Task: estimate the r2SCAN+rVV10 result for sodium yttrium chloride (Na3YCl6) (space group R-3, No. 148).
Answer: formation energy from the elements -2.36 eV/atom